Calculated properties

## C5MoSi2Ta2 in P3m1, No. 156
DFT-PBEsol results
bulk modulus: 214 GPa

## intermetallic Sc4FeBi in C2/c, No. 15
DFT-PBEsol results
theoretical band gap: 0.00 eV

## Mg2IrInO6 (magnesium iridium indium oxide) in R3, No. 146, iron atom occupying an iridium lattice site (Fe_Ir), 1 out of 4
DFT-r2SCAN results
remark: not the ground state
lattice constant a: 5.192 Å
lattice constant c: 13.97 Å
mean distance from the doped site to its 6 nearest neighbours: 1.888 Å
change in volume per atom: -1.319 %

## Y2Pt2In3 in C2/m, (001) surface, 13.6 Å film
DFT-HSE06 results
work function: 3.97 eV